| Formula | Symmetry | Theory | Energy of formation [eV/atom] |
|---|---|---|---|
| WZrHf2N4 | No. 156 | MACE-MPA-0 (machine-learned potential) | -1.35 |
| NiPTe | No. 156 | BEEF-vdW | -0.05 |
| Ta2Ca4O9 | No. 176 | r2SCAN | -3.31 |
| TiW | Imma | HSE06 | 0.03 |